Simulation summary

TaNbC2 in P4/mmm
functional: DFT-PBEsol
ΔE_f: -0.66 eV/atom